{"compound": "reaction CHClBr2(g) + e⁻ → CHBr2⁺(g) + Cl⁻(g) + e⁻", "method": "ωB97M-V//ωB97X-D3(BJ)", "remark": "not checked against measurements", "thermochemical onset at 0 K [eV]": 7.67}
{"compound": "elementary step Al(CH3)F* → AlF* + CH3* on NiAl(110) with mixed Al/Ni termination", "method": "optB88-vdW//rev-vdW-DF2", "remark": "the same calculation in rev-vdW-DF2 missed its lab check", "E_a from the adsorbed reactant [eV]": 0.95}
{"compound": "asymmetric Σ75 (3 -4 0)/(2 -11 10) coincidence site lattice boundary of 52.2° misorientation in CsCl-type RuAl with Ru substituted for Al", "system": "most favorable arrangement found at an antisite density of 1.5 nm⁻²", "method": "r2SCAN + Landauer transport", "remark": "this method missed its lab check on pure metals' clean boundaries; includes any change in the boundary's own structure; without spin, though a magnetic state lies lower", "solute-induced increase in specific grain boundary resistance [fΩ m²]": 0.027}
{"compound": "adsorption structure of SiCl4 on bare, non-hydroxylated β-Si3N4(0001)", "system": "molecular adsorption, coverage 0.67 nm⁻²", "method": "r2SCAN+rVV10", "remark": "the surface is metastable, as it has a lower form; at best metastable, as a reacted form is lower in r2SCAN+rVV10", "net charge of the adsorbed species by Bader partitioning [e]": -0.01, "vacuum level shift upon adsorption [eV]": -0.50}
{"compound": "HfZrO4", "space_group": "Pc", "system": "oxygen-site vacancy complexed with carbon substituting for oxygen (V_{O}–C_{O}), polar orthorhombic phase, Hf and Zr in alternate (001) planes, charge +1, spin 1/2, on the O site with 2 Hf and 2 Zr at a mean 2.19 Å and the O site with 2 Hf and 2 Zr at a mean 2.19 Å, about C1 symmetry, nucleus: Zr with 6 O at 2.06 to 2.37 Å and 1 C at 2.45 Å, 2.45 Å from the atom with the most spin", "method": "HSE06", "remark": "this charge is never the stable one", "f-projected spin magnetization within the atom's PAW sphere [electrons]": 0.001}
{"compound": "the gas-phase reaction [IrCl(cod)]2 → 2 IrCl(cod)", "system": "cod: 1,5-cyclooctadiene", "method": "r2SCAN-D4//PBE0-D3(BJ)", "remark": "not checked against measurements", "enthalpy change of dissociation at 298 K [kJ mol⁻¹]": 235.0}
{"compound": "zinc-blende SiC", "system": "boron substituting for silicon (B_{Si}), 3C polytype, charge 0, spin 1/2, about C3v symmetry, nucleus: Si with 4 C at 1.88 to 1.91 Å, 4.9 Å from the atom with the most spin, mean of 3 alike", "method": "HSE06", "remark": "the isotropic part lacks core polarization", "²⁹Si A-tensor principal component of least magnitude [MHz]": -2.06, "²⁹Si principal hyperfine coupling constant (intermediate in magnitude) [MHz]": -2.18, "²⁹Si principal hyperfine coupling constant of largest magnitude [MHz]": -9.00}
{"compound": "CrB-type NiB", "system": "(100) surface orientation, in-plane transport direction orthogonal to [001], no grain boundaries, purely diffuse surface scattering", "method": "r2SCAN + a Boltzmann size-effect model", "remark": "not checked against measurements; its bulk resistivity comes from a calculation that missed its lab check", "square-wire resistivity at 295 K and 5 nm linewidth [micro-ohm cm]": 37.0, "square-wire resistivity at 295 K and 10 nm linewidth [micro-ohm cm]": 22.7, "square-wire resistivity at 295 K and 20 nm linewidth [micro-ohm cm]": 15.7}
{"compound": "one Cu atom on a free-standing 1H-WSe2 monolayer with an Se tetravacancy, two adjacent sites vacant in both the top and bottom faces", "system": "adsorption configuration, supercell of 77 atoms excluding the adatom", "method": "HSE06+rVV10 on r2SCAN+rVV10 geometries", "energy of the highest occupied state referenced to the atom-side vacuum level [eV]": -5.29, "lowest unoccupied eigenvalue aligned to the electrostatic vacuum potential on the atom's side [eV]": -4.47}
{"compound": "Si3Ge (P-4m2) doped with indium to 2.5×10²⁰ cm⁻³ (0.694% of the silicon sites)", "system": "ordered alloy, periodic array of neutral dopants, site beside 2 Si and 2 Ge, at the undoped r2SCAN lattice, site symmetry mm2, no spin-orbit coupling", "method": "TASK on r2SCAN geometries", "remark": "not checked against measurements; another form is close in energy, and other methods may prefer it", "ratio of doped to pristine band group velocity at the Fermi level, with supercell folding corrected for": 0.95, "spectral weight of the unfolded band at the Fermi surface [%]": 84, "relative In weight in the band's Fermi-surface states [%]": 4.0, "replaced-atom character of the undoped band at the Fermi surface [%]": 0.5}
{"compound": "polar orthorhombic (Pca2_1) HfO2, Al on 3.12% of cation sites, Gd on 3.12% of cation sites, compensating O vacancies on 1.56% of O sites", "system": "unstressed, one Hf30AlGdO63 SQS, uniform polarization inversion, SA-type oxygen displacement across the cation planes, Pbcm structure on the path", "method": "HSE06 on r2SCAN+rVV10 geometries", "remark": "4f levels left out", "computed bandgap (at the transition state) [eV]": 5.2}
{"compound": "amorphous ternary oxide containing indium and gallium in a mole ratio of 1 to 1", "system": "O atom (bonded to 1 In and 2 Ga; 3.11 Å from the defect) at interstitial H (charge -1; as H on metal; nearest metals In at 1.9 Å, In at 2.3 Å, In at 2.7 Å, In at 3.2 Å and Ga at 3.4 Å)", "method": "LAK on r2SCAN geometries", "remark": "such values missed their lab check; a learned potential made the glass; usually not the lowest form at this charge", "¹⁷O C_Q [MHz]": 6.00}
{"compound": "transition state of the gas-phase silylation Ru(acac)2(CO)2 + SiH4 → Ru(SiH3)(acac)(CO)2 + Hacac", "system": "singlet path; Hacac: acetylacetone (enol), acac: acetylacetonate", "method": "ωB97X-D3(BJ)", "absolute value of the imaginary frequency [cm-1]": 871, "ruthenium–hydrogen interatomic distance for the additional bond joining the reactants [Å]": 1.74, "Ru–H Mayer BO (additional inter-reactant bond)": 0.37, "sum of Hirshfeld charges on the atoms of the first reactant [e]": 0.05}
{"compound": "vacant O site with hydrogen introduced, located close to where amorphous Al2O3 meets the (001) face of bixbyite In2O3", "system": "1.2 Å into the a-Al2O3 from interface 1", "method": "HSE06", "remark": "one site in one model; a lower structure may be missing; the passivant doesn't stay bonded at the defect; includes a wider rearrangement of the stack; its depth differs with its charge; not checked against measurements", "binding energy (positive if bound) relative to interstitial H 4.9 Å into the amorphous Al2O3 (Fermi level at the VBM of bixbyite In2O3) [eV]": 0.59, "binding energy (positive if bound) relative to interstitial H 4.9 Å into the amorphous Al2O3 (Fermi level at the CBM of bixbyite In2O3) [eV]": 0.59}
{"compound": "Si2ON2", "space_group": "Cmc21", "system": "Ge on Si's site", "method": "r2SCAN", "remark": "this charge state isn't settled", "nearest-neighbour Ge–O distance, charge state +1 [Å]": 1.78, "Ge off-site displacement, q = +1 [Å]": 0.04}
{"compound": "(010) surface of YF3", "system": "reaction Y* + F* + Hhfac(g) → Y(hfac)* + HF(g) at a top Y atom (originally bonded to 8 F), lateral cell area of 1.66 nm²", "method": "r2SCAN+rVV10", "remark": "not checked against measurements", "ΔE of ligand uptake [eV]": -0.30}
{"compound": "Cu at the Σ7 (321)/[-111] symmetric tilt GB in bcc Mo", "system": "most stable site, solute coverage of 1 atom per 0.93 nm²", "method": "r2SCAN", "d_min(Cu-Mo) at the Cu solute [Å]": 2.51, "Bader charge of solute Cu [e]": -0.55, "Voronoi polyhedral volume of the Cu solute atom [Å3]": 14.9}
{"compound": "F atom loss from gaseous GeFI2 to form GeI2", "method": "CCSD(T)//ωB97X-D3(BJ)", "remark": "not checked against measurements", "bond dissociation energy at 0 K [eV]": 3.45}
{"compound": "bare, unpassivated (001) surface of the C54 polymorph of TiSi2", "system": "surface Ti atom (bonded to 7 Si, and to O and C of the adsorbate; 0.1 Å above the adsorbate-free surface's top heavy atom) beside intact adsorbed CoCp(CO)2, surface coverage 0.64 nm⁻²", "method": "PBEsol ΔSCF on r2SCAN+rVV10 geometries", "remark": "its lab check passed, but had no case like this; the thin slab distorts; the surface is metastable, as it has a lower form; its calibration, in a metal, may not carry over; at best metastable, as a reacted form is lower; a bond of the surface opens", "binding energy of the Ti 2p3/2 photoemission line (zero at the Fermi level, calibrated using one measured line) [eV]": 453.99}
{"compound": "isolated neutral V–Os diatomic system", "system": "lowest-energy spin-unrestricted solution found", "method": "scalar-relativistic r2SCAN", "⟨S²⟩(R = 0.7 Å)": 0.79, "⟨S²⟩(R = 0.8 Å)": 0.77, "⟨S²⟩(R = 0.9 Å)": 0.77, "⟨S²⟩(R = 1 Å)": 0.77, "⟨S²⟩(R = 1.1 Å)": 0.77, "⟨S²⟩(R = 1.2 Å)": 0.78}
{"compound": "unimolecular decomposition NO3⁻ → O⁻ + NO2 in vacuum", "system": "parent molecule: the neutral radical of the nitrato ligand", "method": "ωB97M-V//ωB97X-D3(BJ)", "remark": "not checked against measurements", "energy change on dissociation at 0 K [eV]": 4.63}
{"compound": "transition state of the gas-phase reaction Al(CH3)3 + Si(OH)3(Si(OH)3) → Al(Si(OH)3)(CH3)2 + Si(OH)3(CH3)", "system": "singlet path, step 1 of 2; second reactant: a molecular model of an oxygen vacancy, which is an Si-Si bond; surface modeled: silica", "method": "ωB97X-D3(BJ)", "remark": "another of the model's groups binds in the highest saddle, which may lie too low", "absolute value of the imaginary frequency [cm-1]": 183, "r(Al-O) for the shorter additional inter-reactant bond [Å]": 1.95, "Mayer bond order of the shorter additional Al-O bond between the two reactants": 0.54, "r(Al-O) for the longer additional inter-reactant bond [Å]": 2.03, "Mayer BO (Al-O, longer additional reactant–reactant bond)": 0.47, "sum of Hirshfeld charges on the atoms of the first reactant [e]": -0.21}
{"compound": "aqueous species Ge(HO2)(OH)5²⁻", "system": "octahedral, singlet, ligand bound by 1 O, protonated at O; ligand, in any protonation state: peroxide", "method": "ωB97M-V/SMD//B3LYP-D4 with no outer waters", "WBI between Ge and the ligand's donor O": 0.47, "WBI_min(Ge–OH)": 0.51, "max. WBI(Ge–OH)": 0.57}
{"compound": "clean GaN (10-10)", "system": "reaction C3H8(g) → CH(CH3)2* + H* (dissociative adsorption; CH(CH3)2 goes to the Ga atom and H to the N atom) at two bonded surface atoms (bare Ga and bare N), 1.32 nm² slab cell", "method": "RPBE//r2SCAN+rVV10", "remark": "not checked against measurements", "adsorption energy prior to reaction, negative for binding [eV]": 0.29, "overall reaction energy, from the separated reactants to the product [eV]": -0.84}